First-principles data

Calculations on C<sub>6</sub>H<sub>21</sub>BN<sub>3</sub>P (Cc, No. 9) with r²SCAN+rVV10 yield an electron effective mass m<sub>e</sub>* along the b direction of 0.71 mₑ, a conduction-band effective mass at 7° from [101] of 0.98 mₑ and a conduction-band effective mass at 22° from [10−1] of 1.8 mₑ.
Calculations on CaSeF<sub>6</sub> (R-3, No. 148) with r2SCAN yield an effective mass of conduction electrons within the a–b plane of 2.5 mₑ and a c-axis electron effective mass of 2.2 mₑ.
Calculations on Yb<sub>2</sub>RbCsP<sub>2</sub> (P4mm, No. 99) with r²SCAN+rVV10 yield an effective mass of conduction electrons within the a–b plane of 0.44 mₑ and a c-axis electron effective mass of 0.72 mₑ.
Calculations on Mn<sub>3</sub>PbBr<sub>8</sub> (R-3m, No. 166) with r²SCAN+U+rVV10 yield an effective mass of conduction electrons within the a–b plane of 1.8 mₑ.
Calculations on NiPbSr<sub>3</sub>O<sub>6</sub> (R-3c, No. 167) with r²SCAN+U yield an effective mass of conduction electrons within the a–b plane of 0.50 mₑ and a c-axis electron effective mass of 0.33 mₑ.
With r²SCAN+U, we obtain for RuMnLaSrO<sub>6</sub> (Pc, No. 7) a conduction-band effective mass at 27° from [101] of 2.0 mₑ, an electron effective mass m<sub>e</sub>* along the b direction of 2.4 mₑ and a conduction-band effective mass at 8° from [10−1] of 5.5 mₑ.
With r2SCAN, we obtain for VBaAsO<sub>6</sub> (P312, No. 149) an effective mass of conduction electrons within the a–b plane of 0.91 mₑ and a c-axis electron effective mass of 6.7 mₑ.
With r²SCAN+rVV10, we obtain for La<sub>3</sub>PSe<sub>6</sub> (Cmc2<sub>1</sub>, No. 36) a conduction-band effective mass along a of 1.4 mₑ, a c-axis electron effective mass of 2.3 mₑ and an electron effective mass m<sub>e</sub>* along the b direction of 4.5 mₑ.
With r2SCAN, we obtain for W<sub>2</sub>InLiO<sub>8</sub> (C2/c, No. 15) a conduction-band effective mass at 2° from [101] of 1.7 mₑ, an electron effective mass m<sub>e</sub>* along the b direction of 1.8 mₑ and an electron mass 28° off the c-axis of 11 mₑ.
With r2SCAN, we obtain for YLi<sub>5</sub>O<sub>4</sub> (P2/m, No. 10) an electron effective mass m<sub>e</sub>* along the b direction of 0.48 mₑ, a conduction-band effective mass at 4° from [10−1] of 1.8 mₑ and a conduction-band effective mass at 6° from [101] of 3.5 mₑ.
Calculations on MgSrSbBr (R-3m, No. 166) with r²SCAN+rVV10 yield an effective mass of conduction electrons within the a–b plane of 0.27 mₑ and a c-axis electron effective mass of 0.92 mₑ.
Calculations on PbMnNpO5 (P-1) with r²SCAN+U yield a conduction-band effective mass at 3° from [111] of 1.4 mₑ, a conduction-band effective mass at 15° from [1−10] of 14 mₑ and a conduction-band effective mass at 13° from [11−1] of 28 mₑ.
Calculations on CdAg<sub>2</sub>O<sub>4</sub> (I4<sub>1</sub>/a, No. 88) with r2SCAN yield an effective mass of conduction electrons within the a–b plane of 1.6 mₑ and a c-axis electron effective mass of 5.3 mₑ.
Calculations on Li2PdF5 (Cmcm) with r2SCAN yield a c-axis electron effective mass of 1.6 mₑ, an electron effective mass m<sub>e</sub>* along the b direction of 3.8 mₑ and a conduction-band effective mass along a of 18 mₑ.
Calculations on NpNa<sub>2</sub>N<sub>3</sub> (C2/m, No. 12) with r2SCAN yield a m<sub>e</sub>* at 7° from a of 6.3 mₑ, an electron effective mass in a direction tilted 7 degrees from the perpendicular to the ab plane of 26 mₑ and an electron effective mass m<sub>e</sub>* along the b direction of 29 mₑ.
With r²SCAN+rVV10, we obtain for C6H24Br2N4O2 (P21/c) a m<sub>e</sub>* at 2° from a of 0.69 mₑ, an electron effective mass m<sub>e</sub>* along the b direction of 0.91 mₑ and an electron effective mass in a direction tilted 2 degrees from the perpendicular to the ab plane of 1.7 mₑ.
Calculations on NiK<sub>6</sub>Si<sub>2</sub>O<sub>8</sub> (P-1, No. 2) with r²SCAN+U yield a conduction-band effective mass at 6° from [1−10] of 2.4 mₑ and an electron effective mass in a direction tilted 9 degrees from the perpendicular to the ab plane of 4.1 mₑ.
With r²SCAN+rVV10, we obtain for K<sub>2</sub>Mn<sub>2</sub>C<sub>12</sub>O<sub>12</sub>·2H<sub>2</sub>O (P2<sub>1</sub>/c, No. 14) an electron effective mass in a direction tilted 6 degrees from the perpendicular to the ab plane of 32 mₑ, an electron effective mass m<sub>e</sub>* along the b direction of 39 mₑ and a m<sub>e</sub>* at 6° from a of 50 mₑ.
Calculations on Au<sub>2</sub>MgF<sub>8</sub> (I-4, No. 82) with r2SCAN yield an effective mass of conduction electrons within the a–b plane of 4.8 mₑ and a c-axis electron effective mass of 8.8 mₑ.
With r²SCAN+rVV10, we obtain for Sn2Sb2Te5 (P-3m1) an effective mass of conduction electrons within the a–b plane of 0.13 mₑ and a c-axis electron effective mass of 0.65 mₑ.
With r2SCAN, we obtain for Cs3SbF6 (R3) an effective mass of conduction electrons within the a–b plane of 2.4 mₑ and a c-axis electron effective mass of 1.3 mₑ.
Calculations on C14H18Cl2N2S2 (P21/c) with r²SCAN+rVV10 yield an electron effective mass m<sub>e</sub>* along the b direction of 1.4 mₑ and a m<sub>e</sub>* at 4° from a of 4.4 mₑ.
With r²SCAN+rVV10, we obtain for U<sub>2</sub>Tl<sub>3</sub>KS<sub>6</sub> (C2/m, No. 12) an electron effective mass m<sub>e</sub>* along the b direction of 16 mₑ and a c-axis electron effective mass of 31 mₑ.
With r2SCAN, we obtain for CaZnAsO<sub>4</sub>F (C2/c, No. 15) a conduction-band effective mass at 13° from [101] of 0.46 mₑ and a conduction-band effective mass normal to that direction of 0.42 mₑ.
With r2SCAN, we obtain for Zn<sub>4</sub>B<sub>2</sub>O<sub>7</sub> (C2, No. 5) an electron effective mass m<sub>e</sub>* along the b direction of 0.45 mₑ, a m<sub>e</sub>* (4° from a*) of 0.50 mₑ and an electron mass 4° off the c-axis of 0.51 mₑ.
With r²SCAN+U, we obtain for V<sub>2</sub>CaO<sub>4</sub> (P2<sub>1</sub>/c, No. 14) an electron effective mass m<sub>e</sub>* along the b direction of 4.2 mₑ and a conduction-band effective mass along a of 17 mₑ.
With r2SCAN, we obtain for icosahedral boron arsenide (B<sub>6</sub>As) an effective mass of conduction electrons within the a–b plane of 0.48 mₑ and a c-axis electron effective mass of 0.22 mₑ.
Calculations on RuInSr<sub>2</sub>O<sub>6</sub> (C2/m, No. 12) with r2SCAN yield a conduction-band effective mass at 24° from [101] of 2.1 mₑ, an electron effective mass m<sub>e</sub>* along the b direction of 3.4 mₑ and a conduction-band effective mass at 10° from [10−1] of 3.5 mₑ.
Calculations on C<sub>12</sub>H<sub>8</sub>MoN<sub>2</sub>O<sub>4</sub>Zn (P2<sub>1</sub>/m, No. 11) with r²SCAN+rVV10 yield a c-axis electron effective mass of 2.4 mₑ, an electron effective mass m<sub>e</sub>* along the b direction of 7.4 mₑ and an effective electron mass along a* of 48 mₑ.
Calculations on NpNa<sub>5</sub>S<sub>5</sub> (C2/m, No. 12) with r2SCAN yield an electron effective mass in a direction tilted 23 degrees from the perpendicular to the ab plane of 3.4 mₑ, a conduction-band effective mass at 3° from [10−1] of 7.2 mₑ and an electron effective mass m<sub>e</sub>* along the b direction of 12 mₑ.
With r²SCAN+rVV10, we obtain for KLi2AcCl6 (R3) an effective mass of conduction electrons within the a–b plane of 1.1 mₑ and a c-axis electron effective mass of 0.42 mₑ.
With r²SCAN+rVV10, we obtain for NpOBr<sub>4</sub> (I4/m, No. 87) an effective mass of conduction electrons within the a–b plane of 17 mₑ and a c-axis electron effective mass of 1.4 mₑ.